harmonic transition-state theory on RPBE//rev-vdW-DF2 gives H elimination from cyclo[C(CH₂CH₃)CH₂CH₂CH₂CH]* to give cyclo[C(CH₂CH₃)CH₂CH₂CHCH]* + H* on the Si-terminated (011) face of IrSi (b < a < c) (remark: the reactant is unbound in this method, so this means little) a log10 of the forward rate constant in s⁻¹ (200 °C) of 6.3, a log10 of the forward rate constant in s⁻¹ (300 °C) of 7.6 and a log10 of the forward rate constant in s⁻¹ (400 °C) of 8.5. r²SCAN on HSE06 geometries gives Cu on Ti's site in anatase TiO2 (space group I41/amd) (charge 0, spin 3/2, about C2v symmetry, nucleus: O with 1 Cu at 2.02 Å and 2 Ti at 2.10 Å, 2.02 Å from the atom with the most spin) (remark: a lower, rearranged state exists) a quadrupole coupling eQVzz/h of ¹⁷O of -11.6 MHz and a net spin on the atom (in its Voronoi cell) of 0.951 electrons. r²SCAN gives an O atom (bonded to 1 In and 2 Ga; to 2 In and 1 Ga without the defect; 3.05 Å from the defect) at interstitial H (charge -1; as a hydroxyl; nearest metals In at 2.5 Å, Ga at 2.5 Å, Ga at 2.6 Å, Zn at 2.6 Å and In at 3.1 Å) in low-density a-InGaZnO₄ (ρ = 5.53 g/cm³) (remark: such values missed their lab check; a learned potential made the glass; metals trap two of the electrons, and in HSE06 such forms are almost never as stable as charge +1; includes a lasting rearrangement of the glass) a quadrupole coupling C_Q of ¹⁷O of 5.73 MHz and a field-gradient asymmetry η of 0.26. r²SCAN+rVV10 predicts that the etch step *TaCl3 + *Cl → TaCl4(g) (the Ta is an adatom, and takes Cl from the terrace) on Cl-covered Ta(110) (0.8 Cl atoms per nm² on the terrace) (1.23 nm^2 surface supercell) (remark: the open-shell product is less sure) has a zero-point correction to the reaction energy (to the separated products) of -0.03 eV. PBEsol ΔSCF on r²SCAN+rVV10 geometries gives an O atom (bonded to Ru, and to Si of the surface; one of 2 alike) of intact adsorbed RuO4 on Cl-covered Si(100)-p(2×1) with all dimers doubly occupied (one Cl per dimer Si) (at a coverage of 0.85/nm²) (remark: its lab check passed, but had no case like this; at best metastable, as a reacted form is lower; a bond of the surface opens; less sure, as electrons probably drifted into a level that the hole pulls down) a core-level O 1s binding energy (from the vacuum level of the adsorbate-free surface, calibrated to one measured line) of 536.51 eV. r²SCAN+rVV10 predicts that a freestanding (111)-oriented HfO₂ thin film 5 cation layers thick, cut from the ferroelectric orthorhombic Pca2_1 phase (polar c axis, 1 O adsorbed as peroxide per 45 Å² cell on each surface) (remark: not checked against measurements; includes the effect of the field from its faces' net charge) has an excess stress per face along the cell's 7.11 Å edge (positive if tensile) of 3.70 N/m, an excess stress per face perpendicular to the cell's 7.11 Å edge (positive if tensile) of 3.36 N/m and a magnitude of the shear excess stress per face along the cell's 7.11 Å edge of 0.13 N/m. RPBE//rev-vdW-DF2 predicts that the elementary step SiHCl₃* + * → SiCl₃* + H* on tetragonal MoSi₂(112) with Si termination (remark: the reactant is unbound in this method, so this means little) has an activation barrier from the adsorbed reactant of 0.67 eV. harmonic transition-state theory on RPBE//rev-vdW-DF2 gives CH₂NCH₂(ads) → CH₂N(ads) + CH₂(ads) on mixed-terminated (N/Ti) TiN(100) a log10 of the forward rate constant in s⁻¹ (200 °C) of -3.4, a log10 of the forward rate constant in s⁻¹ (300 °C) of -0.3, a log10 of the forward rate constant in s⁻¹ (400 °C) of 1.9 and a log10 of the backward rate constant in s⁻¹ (300 °C, per site at unit coverages) of 7.0. r²SCAN-D4/SMD//B3LYP-D4 predicts that Si-Si bond cleavage in Si(OH)₃-SiH₃ (a cluster model of silicon) by NH₃ in aqueous solution (3 added explicit waters, c(etchant) = 1 mol/L, along the associative path) (remark: this method missed its lab check) has a Gibbs energy barrier at 25 °C (largest rise from the reactants or any minimum reached first) of 96.5 kJ/mol and a log10 of the Eyring rate per bond in s⁻¹ (25 °C, 1 mol/L of etchant) of -4.1. a collision-limit estimate on CCSD(T)//PBE0-D3(BJ) gives the gas-phase reaction SiH2I2 → SiH2I + I (remark: not checked against measurements) a log10 of an upper bound on the high-pressure rate constant in s⁻¹ (200 °C) of -15.9, a log10 of an upper bound on the high-pressure rate constant in s⁻¹ (300 °C) of -10.2 and a log10 of an upper bound on the high-pressure rate constant in s⁻¹ (400 °C) of -6.2. ωB97M-V//ωB97X-D3(BJ) gives the gas-phase dissociative electron attachment e⁻ + SiMe3(CH2tBu) → SiMe3 + CH2tBu⁻ (remark: not checked against measurements) a thermochemical threshold energy at 0 K of 3.74 eV. r²SCAN predicts that an O atom (bonded to 1 Ga and 2 Zn at 1.82 to 1.94 Å) in non-crystalline In–Ga–Zn oxide with [In]:[Ga]:[Zn] = 1:1:4 (defect-free, melt-quenched sample 3) (remark: such values missed their lab check; a learned potential made the glass) has a quadrupole coupling C_Q of ¹⁷O of 4.06 MHz and a field-gradient asymmetry η of 0.32. HSE06 on r²SCAN+rVV10 geometries gives the zinc-blende phase of Al₀.₆₇Sc₀.₃₃N in which magnesium substitutes for 2.08% of the cations and oxygen for 2.08% of the anions (fully relaxed, single Al₃₁Sc₁₆MgN₄₇O SQS) (remark: not checked against measurements) a highest filled level relative to the wurtzite phase's (aligned at the anions) of -0.14 eV and a lowest empty level relative to the wurtzite phase's (aligned at the anions) of -0.82 eV. B3LYP-D4/C-PCM predicts that the intermediate in the aqueous cleavage of the Al-F bond of AlF2(H2O)3-F by F⁻ (3 further explicit waters, etchant at 1 mol/L, a path on which the metal first binds the new group; at this point: with the bond whole and a new group other than water on the metal) has a Al-F distance (bond to the leaving group) of 1.742 Å. r²SCAN+rVV10//rev-vdW-DF2 predicts that CHCHCHCHC on the mixed aluminum/rhodium-terminated RhAl (110) surface (remark: the same calculation in rev-vdW-DF2 missed its lab check) has a formation energy (against CH4(g) and H2(g)) of 7.03 eV. r²SCAN gives V/N co-substituted polar orthorhombic Hf₀.₅Zr₀.₅O₂, V at 6.25% of the cation sublattice and N at 3.12% of the anion sublattice (σ = 0, Hf₁₅Zr₁₅V₂O₆₂N₂ SQS (one configuration), monodomain, direction 1 = longest axis, direction 3 = +P defined from the fluorite structure) (remark: not checked against measurements) a piezoelectric constant d31 of -8.5 pm/V, a piezoelectric constant d32 of -2.1 pm/V, a piezoelectric constant d15 of -7.8 pm/V and a piezoelectric constant d24 of 7.6 pm/V. r²SCAN on r²SCAN+rVV10 geometries predicts that the adsorbed product of the step O-Sn(NMe2)3* → O-SnH(NMe2)2* + MeN=CH2 (earlier: Sn(NMe2)4 binds at O-H and loses NMe2 as HNMe2) on α-cristobalite SiO₂(101) surface with 4.9 single silanol groups per nm² (at a coverage of 0.61/nm²) (remark: the product may have lower forms) has a shift of the vacuum level by the adsorbate (relative to the adsorbate-free surface) of -1.02 eV. PBEsol on r²SCAN+rVV10 geometries predicts that anatase TiO₂ co-doped with 1 Dy substituting for Ti and 1 interstitial H per 8 formula units (energetically preferred among sampled configurations, mechanically free, P1 structure, axes a ≤ b of the anatase parent cell) (remark: this method missed its lab check) has an optical permittivity along a of 5.92, an optical permittivity along b of 6.23 and an optical permittivity along c of 5.64. HSE06 on r²SCAN geometries predicts that an O atom (neighbours Ga at 1.94 Å (which has 5 O), Ga at 2.00 Å (4 O), Zn at 2.02 Å (5 O), Zn at 2.06 Å (5 O); 2.85 Å from the defect) at an O vacancy (charge +1; the missing O was bonded to 3 Ga; nearest metals Ga at 1.8 Å, Ga at 2.0 Å, Ga at 2.2 Å, Ga at 3.1 Å and Zn at 3.1 Å) in non-crystalline In–Ga–Zn oxide with [In]:[Ga]:[Zn] = 1:4:1 (remark: not checked against measurements; a learned potential made the glass; it may ionize in a larger cell; this form is never the stable one in HSE06) has an isotropic ¹⁷O hyperfine coupling of -117 MHz, a principal ¹⁷O hyperfine value (smallest in size) of -108 MHz, a principal ¹⁷O hyperfine value (middle in size) of -109 MHz and a principal ¹⁷O hyperfine value (largest in size) of -133 MHz. RPBE ΔSCF on r²SCAN+rVV10 geometries predicts that a C atom (bonded to H, O and 2 C) of intact adsorbed AlMe2(OiPr) on Ru(0001), with a quarter layer of O in hcp hollows (2×2) (coverage 0.99 per nm²) (remark: its lab check passed, but had no case like this) has a core-level C 1s binding energy (from the Fermi level, calibrated to one measured line) of 285.49 eV. ωB97M-V//ωB97X-D3(BJ) gives gaseous BH(CF3) (name: hydrido(trifluoromethyl)boron) (remark: not checked against measurements; a ground state's spin is unsure) an adiabatic electron affinity of 1.20 eV. HSE06 predicts that an O vacancy with added NH near the interface of amorphous SiO2 on amorphous InGaZnO4 (6.4 Å into the amorphous InGaZnO4 from interface 1) (remark: one site in one model; shallow levels aren't counted; the passivant doesn't stay bonded at the defect; includes a wider rearrangement of the stack) has a stable charge with the Fermi level at the VBM of amorphous InGaZnO4 of 4 e and a stable charge with the Fermi level at the CBM of amorphous InGaZnO4 of 0.00 e. RPBE on rescaled r²SCAN geometries predicts that an unsupported (100) film with a thickness of 0.63 nm, made of molybdenum (space group Im3̄m, cubic) (4 atomic planes, ordered array of 10.1 F adatoms per nm² on the upper surface, at 300 K, current flow in the [001] direction) (remark: not checked against measurements) has a ballistic conductance per width (Fermi level shifted by -0.2 eV) of 8.04 G₀/nm, a ballistic conductance per width (Fermi level shifted by -0.1 eV) of 7.26 G₀/nm, a ballistic conductance per width (Fermi level shifted by +0.1 eV) of 6.90 G₀/nm and a ballistic conductance per width (Fermi level shifted by +0.2 eV) of 6.95 G₀/nm. B2GP-PLYP-D3(BJ)//ωB97X-D3(BJ) predicts that the gas-phase dissociative ionization e⁻ + BMe2(NCO) → BMe(NCO)⁺ + CH3 + 2 e⁻ (remark: not checked against measurements) has a thermochemical threshold energy at 0 K of 10.49 eV. r²SCAN predicts that Re on Zr's site in monoclinic ZrO2 (space group P21/c) (net spin 3 μB at charge 0 and 2 μB at charge -1) (remark: from an extrapolated curve; such barriers missed their lab check, and real ones can be far lower) has a classical capture barrier from the configuration-coordinate curves (electron capture at charge 0) of 0.05 eV and a Marcus capture barrier (electron capture at charge 0) of 0.05 eV. scalar-relativistic r²SCAN predicts that an isolated neutral Al–Mo atom pair (interaction energy as a fraction of the bare internuclear repulsion, lowest state identified) (remark: not checked against measurements) has a screening function (1.1 Å apart) of 0.00933, a screening function (1.2 Å apart) of 0.00661, a screening function (1.3 Å apart) of 0.00461, a screening function (1.4 Å apart) of 0.00320, a screening function (1.5 Å apart) of 0.00219 and a screening function (1.6 Å apart) of 0.00147. optB86b-vdW predicts that a stack of MoSe2, WSe2 and WSe2 (bottom to top) in AbA BaB CbC stacking (sites lettered from the bottom, anions in capitals, strained to a common lattice) (remark: not checked against measurements) has a lattice constant of 3.295 Å, an interlayer binding energy (per interface) of 25.02 meV/Å², an electrostatic potential step (vacuum above minus below) of 90.1 mV and an out-of-plane 2D polarization (positive upward) of 0.798 pC/m. r²SCAN+rVV10//rev-vdW-DF2 predicts that the (112) facet of tetragonal WSi₂, Si-terminated, with adsorbed SiCl (cell cross-section 1.24 nm^2) (remark: not checked against measurements; the surface itself rearranges; may be far too high, as forms that rebuild the surface were set aside) has a mean formation energy per adsorbate (4.8 per nm², against SiH4(g), HCl(g) and H2(g)) of -1.33 eV. HSE06 predicts that SiO₂/GaN(11̄00) interface with a nearby oxygen vacancy (site in the amorphous SiO₂ film, 4.3 Å off interface 2, CN = 2 (Si)) (remark: one site in one model) has a net spin moment (charge state 0) of 0.00 μB and a shortest distance across the vacancy, Si-Si (charge state 0) of 2.41 Å. rev-vdW-DF2 gives the C_Mo defect 2.4 Å beneath the Si-terminated (110) surface of Mo₃Si (remark: a host atom moved far off its site) a height of C above the clean surface's top atoms of -2.91 Å, a displacement of C from the lattice site of 0.78 Å, a distance from C to the nearest Si of 2.03 Å, a distance from C to the nearest Mo of 2.25 Å, a Bader charge of C of -1.63 e and a largest displacement of a host atom of 1.31 Å. rev-vdW-DF2 predicts that CH₃NC(CH₃)O* on Rh(111) has a shortest bond from adsorbate N to surface Rh of 2.05 Å, a shortest bond from adsorbate O to surface Rh of 2.05 Å, a longest C-N bond length within the adsorbate of 1.46 Å, a C-C bond length within the adsorbate of 1.51 Å and a C-O bond length within the adsorbate of 1.29 Å. r²SCAN predicts that a Ga atom (bonded to 4 O; 3.24 Å from the defect) at interstitial H (charge -1; as H on metal; nearest metals In at 1.9 Å, In at 2.0 Å, In at 2.2 Å, Zn at 2.9 Å and Ga at 3.2 Å) in non-crystalline In–Ga–Zn oxide with [In]:[Ga]:[Zn] = 2:2:1 (remark: such values missed their lab check; a learned potential made the glass; usually not the lowest form at this charge) has a quadrupole coupling C_Q of ⁷¹Ga of 16.2 MHz and a field-gradient asymmetry η of 0.20.